| Compound | Symmetry | Case | Method | Remark | Result |
|---|---|---|---|---|---|
| ZnAl2S4 | Fd-3m | conduction-band electrons | HSE06 + spin-orbit coupling | - | Seebeck coefficient at 300 K (doping 1e+18 per cm³) -470 μV/K; Seebeck coefficient at 300 K (doping 1e+19 per cm³) -277 μV/K; Seebeck coefficient at 300 K (doping 1e+20 per cm³) -110 μV/K; Seebeck coefficient at 300 K (doping 1e+21 per cm³) -33 μV/K |
| half-Heusler HfCoBi | - | - | r²SCAN | - | electron Frohlich coupling 0.438; electron polaron binding 14 meV; electron polaron mass 1.5 m_e; hole Frohlich coupling 0.285; hole polaron binding 9.3 meV; hole polaron mass 0.67 m_e |
| wurtzite GeSi | - | - | r2SCAN + spin-orbit coupling | The undoped crystal's own electrons and holes change the coefficient by 10 μV/K or more up to 10¹⁸ per cm³ at 600 K and up to 10¹⁹ at 900 K, and the second set's often at heavier doping and lower temperature too. Those values, of which some even have their sign reversed, hang on the gap, and on giving electrons and holes the same relaxation time. r2SCAN usually makes a gap too narrow. HSE06 gives these bands a gap of 0.91 eV | undoped conductivity over relaxation time (a, 300 K) 2.9e-05 ×10¹⁸ per Ω m s; undoped conductivity over relaxation time (a, 600 K) 0.034 ×10¹⁸ per Ω m s; undoped conductivity over relaxation time (a, 900 K) 0.47 ×10¹⁸ per Ω m s; undoped conductivity over relaxation time (c, 300 K) 1.5e-05 ×10¹⁸ per Ω m s; undoped conductivity over relaxation time (c, 600 K) 0.019 ×10¹⁸ per Ω m s; undoped conductivity over relaxation time (c, 900 K) 0.27 ×10¹⁸ per Ω m s |
| Ba2CuScO4 | P4/mmm | - | r²SCAN | - | rms displacement along one axis at 298 K (Ba) 0.088 Å; rms displacement along one axis at 298 K (Cu) 0.094 Å; rms displacement along one axis at 298 K (Sc) 0.075 Å; rms displacement along one axis at 298 K (O) 0.104 Å |
| NbO | Pm-3m | - | r²SCAN | - | rms displacement along one axis at 298 K (Nb) 0.055 Å; rms displacement along one axis at 298 K (O) 0.065 Å |
| NH4LiBeF4 | Pna21 | - | r²SCAN | - | highest phonon frequency 3464 cm-1; highest longitudinal phonon frequency at gamma 3463 cm-1; mean phonon frequency 901 cm-1; Debye temperature of the mean phonon frequency 1729 K; widest phonon gap 1474 cm-1; zero point energy 167.6 meV/atom |
| defect chalcopyrite HgAl2Te4 | - | - | HSE06 + spin-orbit coupling | - | undoped conductivity over relaxation time (900 K) 0.00018 ×10¹⁸ per Ω m s |
| zeta′-Au5Sn | - | - | r²SCAN | - | vibrational free energy (50 K) 10 meV/atom; vibrational free energy (100 K) -1 meV/atom; vibrational free energy (200 K) -39 meV/atom; vibrational free energy (298 K) -90 meV/atom; vibrational free energy (600 K) -291 meV/atom; vibrational free energy (1000 K) -617 meV/atom |